First-principles data

When RuRh2Co2 (space group I4/mmm, #139) is calculated with PBEsol, the E_f is 0.1 eV per atom.